DFT results

(110)-oriented La2B4O9 surface (space group P-1, no. 2) by r2SCAN meta-GGA → surface energy 0.80 J/m²
(010)-oriented Hf4PdCu surface (space group Cmmm, no. 65) by RPA, on RPBE's structures → adsorption energy of CO in the RPA -2.70 eV
CaPd (space group Pm-3m, no. 221) by BEEF-vdW → calculated band gap 0.00 eV
Ta3Te2 (space group I4/mmm, no. 139) by r2SCAN meta-GGA → bulk modulus 53 GPa
Fe3IrSi4 (space group R3, no. 146) by r2SCAN meta-GGA → calculated band gap 0.00 eV
In2Ge2O7 (space group Fd-3m) by DD-r2SCANH with spin-orbit coupling → calculated band gap 4.08 eV; vs measured: In2Ge2O7 (C2/m): band gap = 4.43 eV
CdCN2 (space group R-3m, no. 166) by a search for surface states (r2SCAN) → calculated reach of empty surface states into the gap 0.39 eV, calculated reach of filled surface states into the gap 0.26 eV, calculated part of the gap that surface states fill 0.65 eV
PbBe15Se8S8 (space group Fmm2) by r2SCANh → magnetic moment 0.00 μB per atom
LuPd2Cu (space group Pnma, no. 62) by r2SCAN meta-GGA → shear modulus 32 GPa, Young's modulus 90 GPa
MoCr7 (space group R-3m), (10-10) surface by r2SCAN meta-GGA → surface energy 2.89 J/m²
GdB2O4F (space group P21/c) by HSE06 hybrid DFT → calculated band gap 6.93 eV
Fe2Co3Ge (space group P-3m1, no. 164) by r2SCAN meta-GGA → root-mean-square Fermi velocity 7.71 10⁵ m/s, plasma frequency along a 5.48 eV, plasma frequency along b 5.48 eV, plasma frequency along c 4.79 eV
(100)-oriented Mg17Zn9MoO27 surface (space group R3m, no. 160) by r2SCAN meta-GGA → surface energy 0.84 J/m²
(110)-oriented Fe5Ge surface (space group C2/m, no. 12) by r2SCAN meta-GGA → surface energy 2.24 J/m²
AgHgF4 (space group I4/mcm, no. 140) by r2SCAN meta-GGA (remark: the magnetic order is undecided) → magnetic moment 0.17 μB per atom
Ba9Y2Si6O24 (space group R-3, no. 148) by r2SCAN meta-GGA → density 5.05 g/cm³, energy above competing phases 5 meV/atom, cohesive energy 6.33 eV/atom
Tl4SrCl6 (space group R-3c, no. 167) by r2SCAN+rVV10 → calculated band gap 3.77 eV
(0001)-oriented hexagonal close-packed Ru surface by the study of adsorption in HSE06 (starting from r2SCAN's structures) → adsorption energy of CO by HSE06 -2.004 eV
SmBiS3 (space group Pnma, no. 62) by r2SCAN+rVV10 → volume 23.9 Å³ per atom
TaRhGa (space group P63/mmc, no. 194) by r2SCAN meta-GGA → magnetic moment 0.00 μB per atom
anorpiment (As2S3) by r2SCAN+rVV10 → density 3.31 g/cm³, energy above competing phases 6 meV/atom, cohesive energy 3.24 eV/atom; vs measured: As2S3 (orpiment, P21/c): density = 3.53 g/cm³; As2S3 (phase not stated): cohesive energy = 3.32 eV per atom (heats of formation)
KGe2N3 (space group Cmc21, no. 36) by r2SCAN meta-GGA → density 4.80 g/cm³, energy above competing phases -69 meV/atom, cohesive energy 4.09 eV/atom
SrCaO2 (space group I41/amd), (100) surface by r2SCAN meta-GGA → ionization energy 3.90 eV
Rb3InBi2 (space group Ibam, no. 72), H at an interstitial site (H_{i}) by the study of a defect (r2SCAN+rVV10, against HSE06's band edges) → defect's formation energy in mid-gap, under the growth that favours it 1.10 eV
ZrTi3Ge2 (space group I4mm, no. 107) by r2SCAN meta-GGA → largest atomic moment 0.72 μB, magnetisation 0.00 T, size of the spin polarisation at Fermi level 0.00 %, lead of parallel spins over the best other order -9 meV per magnetic atom
ZrTi4N6 (space group Cmcm, no. 63) by DFT (PBEsol) → bulk modulus 268 GPa
Cd4Se3S (space group Pmn21, no. 31), Na dopant on a Cd site (NaCd) by the study of a defect (r2SCAN+rVV10, against HSE06's band edges, with one trapped carrier's self-interaction removed) → defect's formation energy in mid-gap, under the growth that favours it 0.68 eV
(12-32)-oriented Ce2FeRu3 surface (space group R-3m, no. 166) by r2SCAN+rVV10 → surface energy 1.95 J/m²
Th3Pt4Zn4 (space group Immm, no. 71) by r2SCAN+rVV10 → density 13.35 g/cm³, energy above competing phases -15 meV/atom, cohesive energy 5.52 eV/atom, states at Fermi level 0.53 per eV per atom
Ga7Te10 (space group R32, no. 155), Zn at an interstitial site (Zn_{i}) by the study of a defect (r2SCAN+rVV10, against HSE06's band edges) → defect's formation energy in mid-gap, under the growth that favours it 1.54 eV, interstitial's formation energy in mid-gap, from its element 0.59 eV
BiSe2 (space group C2/m, no. 12), orbitals: Bi Se by r2SCAN+D3 → share of Bi p at the bottom of a free layer's empty states 67 %, share of Se s at the bottom of a free layer's empty states 6 %, share of Se p at the bottom of a free layer's empty states 22 %
(210)-oriented BiPtSe surface (space group P213, no. 198) by r2SCAN meta-GGA → surface energy 0.55 J/m²